Computed values

| Compound | Symmetry | Functional | Volume per atom [A^3/atom] |
|---|---|---|---|
| calcium bismuth titanium oxide CaBi2TiO6 | R3 | PBEsol+U | 14.0 |
| Cu3AgIn intermetallic | Cm | DFT (r2SCAN) | 14.6 |